Simulation summary

ωB97M-V/SMD//B3LYP-D4 with no outer waters predicts that the aqueous [Al(SO₄)(OH)(H₂O)₄] complex (octahedral, singlet, ligand bound by 1 sulfuryl O; ligand, in any protonation state: sulfate) has a Wiberg bond order from Al to the ligand's sulfuryl O of 0.45, an aluminum–hydroxo Wiberg bond order (WBO) of 0.58, a smallest Al–O(water) Wiberg bond index (WBI) of 0.32 and an Al–H₂O Wiberg bond order (highest value) of 0.35.